{"compound": "Pd4CuAg", "space_group": "C2/m, #12", "method": "r²SCAN", "V/N [Å³/atom]": 14.8}
{"compound": "LiVPO5", "space_group": "Aem2, #39", "method": "revTPSS", "remark": "doubtful: it includes the strain energy of another functional's geometry", "formation energy per atom [eV atom⁻¹]": -2.28}
{"compound": "Y3Pd3Zn2Cd", "space_group": "Amm2, #38", "method": "r²SCAN", "unit-cell parameter a [Å]": 3.884, "unit-cell parameter b [Å]": 12.67, "c-axis length [Å]": 7.402, "crystal density [g/cm3]": 7.558, "mean nearest-neighbour distance [Å]": 2.758}
{"compound": "C6Cl2N2S4", "space_group": "P2_1/c, #14", "method": "rVV10", "theoretical E_g^dir [eV]": 0.839}
{"compound": "LuGa2Al4P7", "space_group": "Imm2, #44", "system": "under 0.5 GPa pressure", "method": "r²SCAN", "V/N [Å³/atom]": 21.4}
{"compound": "Mg2GeO4", "space_group": "I-42d", "method": "r²SCAN", "electron effective mass [m_e]": 0.37}
{"compound": "Na2AuGaF6", "space_group": "C2/m", "system": "-0.5% biaxial strain in the (100) plane", "method": "GGA-PBEsol", "remark": "doubtful", "directionally averaged hole effective mass (harmonic mean) [m_e]": 4.720}
{"compound": "Sc2TaNbO8", "space_group": "P2, #3", "method": "r²SCAN", "average of the 8 shortest interatomic distances from the Sc site [Å]": 2.393}